First-principles data

* monoclinic ScVAs2Cl2 (#6), ultrathin sheet, 2 layers: PBE+D3(BJ) (remark: doubtful) energy of cleavage 0.3 J m-2
* rhombohedral Bi2Se3, ultrathin sheet, 2 layers: PBE+D3(BJ) energy of cleavage 0.4 J m-2
* AgBiAsCl (R3m), sheet, 4 layers: PET-MAD-S 1.6+D3(BJ) (machine-learned potential) energy of cleavage 0.8 J m-2
* monoclinic ordered SnS0.25Se1.75 (#6), ultrathin sheet, 2 layers: PET-OMAD-S+D3(BJ) (machine-learned potential) energy of cleavage 0.6 J m-2
* monoclinic Sc2BiSbSe4Te2 (#8), ultrathin sheet, 1 layer: PET-OMat-S+D3(BJ) (machine-learned potential) energy of cleavage 0.5 J m-2
* monoclinic BiSb3Se2Te4 (#8), ultrathin sheet, 2 layers: MACE-MPA-0+D3(BJ) (machine-learned potential) energy of cleavage 0.4 J m-2
* monoclinic Sb3GaSe4Te2 (#8), ultrathin sheet, 2 layers: LDA energy of cleavage 0.3 J m-2
* monoclinic ordered GaTe0.25Se0.25S0.5 (#8), ultrathin sheet, 1 layer: MACE-MPA-0+D3(BJ) (machine-learned potential) energy of cleavage 0.3 J m-2